Computed values

Task: estimate the PBE0-D3(BJ)//ωB97X-D3(BJ) result for the gas-phase dissociative electron attachment e⁻ + TaCl5(AsH3) → TaCl5⁻ + AsH3 (remark: not checked against measurements).
Answer: thermochemical reaction threshold ΔE(0 K) -1.97 eV

Q: What does CCSD(T)//ωB97X-D3(BJ) give for the reaction NiCl$_2$(OH$_2$)(g) + e⁻ → NiCl$_2$⁻(g) + H$_2$O(g) (remark: not checked against measurements)?
A: The thermochemical reaction threshold ΔE(0 K) is -2.26 eV.

Q: What does PBE0-D3(BJ)//ωB97X-D3(BJ) give for the gas-phase dissociative ionization e⁻ + dmbd → CH3C(CH2)C(CH2)2⁺ + H + 2 e⁻ (parent molecule: 2,3-dimethyl-1,3-butadiene)?
A: The thermochemical reaction threshold ΔE(0 K) is 11.53 eV.

Task: estimate the B2GP-PLYP-D3(BJ)//ωB97X-D3(BJ) result for the gas-phase dissociative electron attachment e⁻ + AcOnBu → CH3C(O)OCH2 + nPr⁻ (parent molecule: butyl acetate) (remark: not checked against measurements; a structure keeps a stray imaginary mode).
Answer: thermochemical reaction threshold ΔE(0 K) 3.80 eV

Task: estimate the r2SCAN-D4//ωB97X-D3(BJ) result for the gas-phase dissociative electron attachment e⁻ + WOCl4(AsH3) → WOCl3(AsH3) + Cl⁻ (remark: not checked against measurements).
Answer: thermochemical reaction threshold ΔE(0 K) -0.78 eV

Task: estimate the ωB97M-V//ωB97X-D3(BJ) result for the gas-phase electron–CH$_3$I collision process yielding the CH$_3$⁺ fragment ion, a neutral I atom and 2 free electrons.
Answer: thermochemical reaction threshold ΔE(0 K) 12.05 eV

Task: estimate the PBE0-D3(BJ)//ωB97X-D3(BJ) result for dissociative electron attachment to gas-phase SnF$_4$ yielding F⁻ and SnF$_3$ (remark: not checked against measurements).
Answer: thermochemical reaction threshold ΔE(0 K) 1.15 eV

Q: What does ωB97M-V//ωB97X-D3(BJ) give for dissociative electron attachment to gas-phase CF$_3$CF$_2$CH$_3$ yielding F⁻ and CH$_3$CFCF$_3$ (parent molecule: 1,1,1,2,2-pentafluoropropane) (remark: not checked against measurements)?
A: The thermochemical reaction threshold ΔE(0 K) is 1.76 eV.

Task: estimate the PBE0-D3(BJ)//ωB97X-D3(BJ) result for the gas-phase dissociative ionization e⁻ + Ti(NMe2)3 → Ti(NMe2)2 + NMe2⁺ + 2 e⁻ (remark: not checked against measurements; a ground state's spin is unsure; the ion is taken intact, though it has a lower isomer).
Answer: thermochemical reaction threshold ΔE(0 K) 12.12 eV

Q: What does B2GP-PLYP-D3(BJ)//ωB97X-D3(BJ) give for the gas-phase ion-pair formation e⁻ + Hf(MeCp)Me(OMe) → HfMe(OMe)⁺ + MeCp⁻ + e⁻ (remark: not checked against measurements)?
A: The thermochemical reaction threshold ΔE(0 K) is 9.00 eV.

Task: estimate the PBE0-D3(BJ)//ωB97X-D3(BJ) result for the gas-phase dissociative ionization e⁻ + ZnMe(Me-amd) → ZnMe + Me-amd⁺ (rearranged) + 2 e⁻ (Me-amd: N,N'-dimethylacetamidinato) (remark: not checked against measurements).
Answer: thermochemical reaction threshold ΔE(0 K) 11.71 eV

Task: estimate the B2GP-PLYP-D3(BJ)//ωB97X-D3(BJ) result for the gas-phase dissociative ionization e⁻ + EtOH → CH2OH + CH3⁺ + 2 e⁻ (parent molecule: ethanol) (remark: this method's mean absolute error is over its lab check's limit).
Answer: thermochemical reaction threshold ΔE(0 K) 13.35 eV

Task: estimate the CCSD(T)//ωB97X-D3(BJ) result for the gas-phase dissociative electron attachment e⁻ + ScH(NHMe)2 → Sc(NHMe)2⁻ + H (remark: not checked against measurements).
Answer: thermochemical reaction threshold ΔE(0 K) 2.38 eV

Q: What does CCSD(T)//ωB97X-D3(BJ) give for the gas-phase dissociative ionization e⁻ + V(O)Me → VO + CH3⁺ + 2 e⁻ (remark: not checked against measurements; some of this molecule's thresholds have a large triples correction)?
A: The thermochemical reaction threshold ΔE(0 K) is 12.18 eV.

Q: What does PBE0-D3(BJ)//ωB97X-D3(BJ) give for the gas-phase ion-pair formation e⁻ + SO2F2 → SOF2⁺ + O⁻ + e⁻ (remark: not checked against measurements)?
A: The thermochemical reaction threshold ΔE(0 K) is 14.81 eV.

Q: What does PBE0-D3(BJ)//ωB97X-D3(BJ) give for the gas-phase dissociative ionization e⁻ + Ru(MeCp) → Ru + MeCp⁺ + 2 e⁻ (remark: not checked against measurements; an atom's spin-orbit lowering may be too small; a ground state's spin is unsure)?
A: The thermochemical reaction threshold ΔE(0 K) is 10.93 eV.